Calculated properties

Within HSE06 on r2SCAN geometries, an O atom (bonded to 2 In and 1 Ga at 1.83 to 2.22 Å) in low-density a-InGaZnO4 (ρ = 4.75 g/cm³) (defect-free, melt-quenched sample 7) (remark: such values missed their lab check; a learned potential made the glass; the sign means little, as η is near 1) is found to have an electric quadrupole coupling constant C_Q of the O-17 nucleus of 3.31 MHz.